Simulation summary

Formula	System	Functional	Remark	a_iso(²⁷Al) [MHz]	Axial part b of the aluminum-27 hyperfine interaction (A∥ = A_iso + 2b) [MHz]
aluminium nitride (AlN)	Zn–Zn defect pair (ZnAl–ZnAl), charge 0, spin 1, about Cs symmetry, nucleus: Al with 4 N at 1.87 to 1.90 Å, 2.91 Å from the atom with the most spin	PBEsol on HSE06 geometries	not a gapped ground state in this method; sensitive to the k-mesh; the isotropic part lacks core polarization	-6.16	0.31
theta-aluminum(III) oxide	vacancy–H defect pair (V_Al–H_i), charge -1, spin 1/2, on the Al site with 4 O at a mean 1.77 Å, about Cs symmetry, nucleus: Al with 4 O at 1.75 to 1.80 Å, 3.13 Å from the atom with the most spin, mean of 2 alike	PBEsol on HSE06 geometries	the isotropic part lacks core polarization	-1.30	0.50